Computed values

Crystal, Symmetry, System, Functional, Remark, Result
Ba2SrTi3O9, "Pmm2, No. 25", "neutral oxygen monovacancy (VO) (site 5 of 6), 30-atom cell, from the pure elements", optB88-vdW, doubtful: it includes the strain energy of another functional's geometry, defect formation energy 6.36 eV
Ga3SeS2, "C2/m, No. 12", "ultrathin sheet, 3 layers", r2SCAN+rVV10, -, theoretical smallest direct gap 1.976 eV